Computed values

We ran LAK on r2SCAN geometries on an O atom (bonded to 2 In and 1 Zn at 1.90 to 2.05 Å) in amorphous mixed oxide of indium, gallium and zinc in the atomic proportions 2:1:1 (sample 2, generated by quenching, no defect introduced) (remark: such values missed their lab check; a learned potential made the glass) and found that its quadrupole coupling C_Q of ¹⁷O is 3.86 MHz.

We ran optB88-vdW//r2SCAN+rVV10 on the reaction HfCp(NMe2)3 → C11H22HfN3* + H* (by C-H scission; HfCp(NMe2)3 = (cyclopentadienyl)tris(dimethylamido)hafnium) at a full inhibitor layer of 1,2,4-triazole (bound by triazole → C2H2N3* + ½ H2; 5.4 per nm²) on pristine Cu(111) (1.48 nm² supercell) (remark: not checked against measurements; the inhibitors move aside, over an unknown barrier) and found that its reaction energy (from the separated reactants to the adsorbed products) is -1.61 eV.

We ran DD-r2SCAN on the Mn_Ga–V_Ga center in wurtzite GaN (P63mc, hexagonal) (net magnetization 4 μB (q = +1), 5 μB (q = 0)) (remark: the spin is unsure; such values missed their lab check) and found that its emission width at 0 K (electron capture at charge +1) is 0.54 eV.

We ran RPBE//r2SCAN+rVV10 on the reaction Al* + F* + H2(g) → AlH* + HF(g) at a top Al atom (originally bonded to 5 F) on (01-12) surface of α-AlF3 at its pentacoordinate site (1.92 nm² surface cell) (remark: not checked against measurements; a state may be metastable) and found that its reaction energy of the ligand's uptake is 1.84 eV.

We ran ωB97X-D3(BJ) on gaseous LaCl3⁺ (doublet, cation of: lanthanum trichloride) and found that its Hirshfeld charge on the La atom is 1.21 e, its least positive Hirshfeld charge on one Cl atom is -0.20 e, its most positive Hirshfeld charge on one Cl atom is -0.01 e, its Hirshfeld spin population on the La atom is 0.00, its lowest Hirshfeld spin population on one Cl atom is 0.00 and its highest Hirshfeld spin population on one Cl atom is 0.50.

When Sb_Y in cubic O3Y2 (Ia-3, cubic) (charge 0, on the Y site with 6 O at 2.28 Å, atom: O with 1 Sb at 2.14 Å and 3 Y at 2.32 to 2.42 Å, 2.1 Å from the defect) is calculated with PBEsol ΔSCF on r2SCAN geometries (remark: such values missed their lab check), the core-level O 1s binding-energy shift (relative to the perfect crystal) is 0.32 eV.

We ran rev-vdW-DF2 on the AlCl3 adsorption complex on O-terminated TiN(111), with the O overlayer continuing the N sublattice at 1 ML and one third of its atoms bonded to H (molecular adsorbate, areal density 1.08 nm⁻²) (remark: not checked against measurements; an idealized termination; counts from the monomer, though the vapour can be largely dimers) and found that its adsorption energy (negative if bound) is -2.32 eV.

When a vacancy of Sc in L12 Al3Sc (Pm-3m) is calculated with r²SCAN (remark: not checked against measurements), the relaxation volume is -6.0 Å³, the slope of the formation energy with tensile biaxial strain in the (001) plane is 56 meV/% and the slope of the formation energy with tensile strain under uniaxial stress along [100] is 23 meV/%.